B3N (space group Cmmm) by r²SCAN+rVV10 → density of states within about 0.2 eV of the Fermi level 0.123 states/eV per atom
Pb2Cd3SeTe4 (space group I4mm), P = 6 GPa by GGA-PBEsol → density of states within about 0.2 eV of the Fermi level 0.196 states/eV per atom
Fe2PtPd3Ir2 (space group Pmmm) by mTASK → density of states within about 0.2 eV of the Fermi level 0.646 states/eV per atom, spin polarisation near the Fermi level 27.93 %, largest spin moment on one atom 3.655 μB
1T-NbSe2 (space group P-3m1) by rev-vdW-DF2 → density of states within about 0.2 eV of the Fermi level 0.581 states/eV per atom, mean Fermi velocity 4.807 10⁵ m/s, shear modulus (Hill average) 31.59 GPa, Young's modulus (Hill average) 76.74 GPa, energy relative to the trigonal prismatic (2H) structure 19.68 meV/atom, Poisson's ratio (Hill average) 0.214